Computed values

At the PBE level, tetragonal Eu2AlTaO6 [I4/m, tetragonal] shows a magnetization M of 1.40 μ_B/atom.
At the r²SCAN level, orthorhombic Ba2SrSi3O9 [Cmc21, orthorhombic] shows a magnetization M of 0.00 μ_B/atom.
According to r2SCAN+rVV10, Cs2CaCl4 [Pbam] has a magnetization M of 0.00 μ_B/atom.
According to HSE06, trigonal NaLi5(CO3)3 [P31, trigonal] has a magnetization M of 0.00 μ_B/atom.
At the r²SCAN level, rhombohedral SmSn4Sb3Te2 [R-3m, rhombohedral] (remark: 4f moments left out) shows a magnetization M of 0.00 μ_B/atom.
At the PBE level, hexagonal MoSi2 [P6222, hexagonal] shows a magnetization M of 0.00 μ_B/atom.
At the r²SCAN level, monoclinic WP2O7 [P21/c, monoclinic] shows a magnetization M of 0.20 μ_B/atom.
According to PBE, cubic Rb3NbSe4 [I-43m, cubic] has a magnetization M of 0.00 μ_B/atom.